Calculated properties

r²SCAN+rVV10 predicts that a free-standing (001) film of 12 cation layers cut from polar orthorhombic (Pca21) Hf0.5Zr0.5O2 (polar axis c, Hf and Zr in alternate planes, with 1 × (OH⁻ added on the positive face and H⁺ added on the negative face) per 26 Å² cell) (remark: not checked against measurements; sensitive to the arrangement of H) has a difference in vacuum energy level, positively poled face minus negatively poled face of 0.59 eV.